Computed values

When Al1 Mg2 Pd2 in Immm (uniaxial [001] strain of +1.5%) is calculated with PET-OMAD-S (machine-learned potential), the lowest zone-center optical phonon frequency (negative if imaginary) is 70.26 cm⁻¹.
When Ca1 N2 in I4/mmm is calculated with DFT-LDA, the DOS within ~0.2 eV of EF is 0.416 states/eV per atom and the average Fermi velocity is 5.843 10⁵ m/s.
We ran DFT (PBEsol) on PtTeO4 in I-4 and found that its VRH shear modulus G is 15.08 GPa, its Hill Young's modulus EH is 39.66 GPa, its C11 is 114.6 GPa, its C12 is 7.85 GPa, its C13 is 31.85 GPa and its C33 is 27.61 GPa.
When As1 Ga3 P2 in Pmn2_1 (lattice fixed to that of Al3P2As) is calculated with hybrid DFT (HSE06), the calculated Eg (direct) is 2.085 eV.